First-principles data

crystal & space group & measured & functional & result \\
\hline
stannite Ag2CdGeSe4 & - & - & DFT (r2SCAN) & volumetric mass density 5.62 g/cm^3; energy above the convex hull of competing phases 10 meV/atom \\
Tm2Ni3In5 & Cmc21 & - & DFT (r2SCAN) & volumetric mass density 9.35 g/cm^3; energy above the convex hull of competing phases 32 meV/atom; DOS(EF) 0.52 per eV per atom \\
orthorhombic perovskite SZO & Pnma & density = 5.48 g/cm³ & SCAN & volumetric mass density 5.45 g/cm^3 \\
Ba2PI & R-3m & density = 4.48 g/cm³ (anti-α-NaFeO2 type) & DFT (r2SCAN) & volumetric mass density 4.40 g/cm^3; energy above the convex hull of competing phases -89 meV/atom; crystal binding energy relative to isolated atoms 3.89 eV per atom \\